First-principles data

When CH₄N₂S (P-42₁m, #113) is calculated with HSE06+D3, the volume is 12.5 Å³/atom. We ran DFT (r2SCAN) on Sn₂Zr₃HfAs₂ (P3m1, #156) and found that its density of states within about 0.2 eV of the Fermi level is 0.676 states/eV per atom. When Au₂Pd₆Re (C2/m, #12) is calculated with DFT (r2SCAN), the reflectance at 589 nm is 68.89 %, the refractive index at 589 nm is 2.883, the extinction coefficient at 589 nm is 4.689, the refractive index at 193 nm is 1.088 and the extinction coefficient at 193 nm is 1.715. When Pd₅Ag₃ (Imm2, #44) is calculated with DFT (r2SCAN), the lattice constant a is 2.784 Å, the lattice constant b is 18.47 Å, the lattice constant c is 4.897 Å, the density is 11.29 g/cm³ and the mean distance to the nearest neighbour is 2.784 Å. When NpN (P6₃/mmc, #194) is calculated with PET-OMat-S (machine-learned potential), the volume is 14.9 Å³/atom. We ran DFT (LDA) on Al₆Zn₆ScY₂ (Fmmm, #69) (-2.4% strain applied along the [001] axis) and found that its density of states within about 0.4 eV of the Fermi level is 0.280 states/eV per atom. We ran DFT (PBEsol) on ZnSiSe (P3m1, #156) (at p = 1 GPa) and found that its density of states within about 0.2 eV of the Fermi level is 0.307 states/eV per atom and its mean Fermi velocity is 9.227 10⁵ m/s. When ordered Hg₀.₆Cd₀.₄S (R-3m, #166) is calculated with hybrid DFT (HSE06) (remark: doubtful: it includes the strain energy of another functional's geometry), the formation energy is -0.22 eV/atom. When AuIn3Bi3 (Fmm2) (on the lattice of CuIn3Bi3) is calculated with DFT (LDA), the density of states within about 0.2 eV of the Fermi level is 0.430 states/eV per atom. When PbMg5S6 (P3m1) is calculated with DFT (PBEsol), the volume is 24.1 Å³/atom. When Al4ZrTi2O12 (R-3) (+3% uniaxial strain along [11-20]) is calculated with hybrid DFT (HSE06), the computed smallest direct gap is 4.826 eV. We ran hybrid DFT (HSE06) on GaMoO₂ (R-3m, #166) (remark: doubtful: it includes the strain energy of another functional's geometry) and found that its formation energy is -1.30 eV/atom.